According to r²SCAN, tetragonal Rb2MgMnF6 in P4/mmm, no. 123 (remark: not the ground state) has an elastic stiffness coefficient c44 of 40.25 GPa, a max. atomic spin moment m_s of 4.618 μ_B, a Poisson's ratio (Voigt–Reuss–Hill average) of 0.267, an aggregate compressional wave velocity V_P of 5.531 km s⁻¹, a polycrystalline transverse sound velocity of 3.121 km s⁻¹ and a Debye temperature from elastic constants of 426.8 K. According to r²SCAN+D3(BJ), a two-dimensional structure of hexagonal titanium diselenide in P63/mmc, no. 194 (2-layer stack) (remark: doubtful) has an electron work function of 5.67 eV.